Simulation summary

Formula, Case, Method, Remark, Atomic s spin population ρ_s in the PAW sphere [electrons], n_p↑ − n_p↓ within the atomic PAW sphere [electrons]
a-InGaZnO4 at a low density of 5.24 g/cm³, "O atom (neighbours Zn at 1.90 Å (which has 4 O), In at 2.03 Å (5 O), In at 2.12 Å (3 O); 3.9 Å from the defect) at an O vacancy holding one H (charge 0; as H on metal; the missing O was bonded to 2 Ga and 1 Zn; nearest metals Ga at 1.8 Å, Ga at 1.8 Å, In at 3.0 Å, Zn at 3.1 Å and Zn at 4.0 Å)", HSE06 on r²SCAN geometries, a learned potential made the glass; this form is never the stable one in HSE06, 0.007, 0.055